Simulation summary

Compound & Case & Functional & Remark & Result \\
\hline
C vacancy near the interface of SiO₂ on the polar faces of 4H-SiC (model 3) & SiC side of interface 1 between Si-face 4H-SiC(0001) and SiO₂, depth 3.8 Å, site with bonds to 4 Si & HSE06 & one site in one model; this method missed its lab check; includes rebonding & E_opt(0 → -1) above E_V of 4H-SiC 3.27 eV; E_relax after vertical transition (0 → -1) 0.59 eV; E_opt(-1 → 0) above E_V of 4H-SiC 1.94 eV; E_relax after vertical transition (-1 → 0) 0.75 eV; ΔQ = (Σ m_i ΔR_i²)^½ between charge states 0 and -1 2.3 amu^½ Å \\
interstitial C defect in the near-interface region of an Al₂O₃/4H-SiC(0001) stack & 4.0 Å into the amorphous Al₂O₃ from interface 2, the C face, (0001̄), of 4H-SiC against Al₂O₃, bonded to 1 Al + 2 O at charge +2, bonded to 5 Al at charge -4 & HSE06 & one site in one model; a metastable level; the glass itself may hold the carrier; includes a wider rearrangement of the stack; not converged with the cell's size; its depth differs with its charge; this method missed its lab check; includes rebonding & E_opt(-3 → -2) above E_V of 4H-SiC 0.53 eV; E_relax after vertical transition (-3 → -2) 1.78 eV; ΔQ = (Σ m_i ΔR_i²)^½ between charge states -2 and -3 10.2 amu^½ Å \\